Calculated properties

Calculations on the reaction AlH2Cl* → AlHCl* + H* on Ir(111) with harmonic transition-state theory on r2SCAN+rVV10//rev-vdW-DF2 (remark: the same calculation in rev-vdW-DF2 missed its lab check on barriers) yield a reactive sticking coefficient at 300 °C (log10) of 0.0.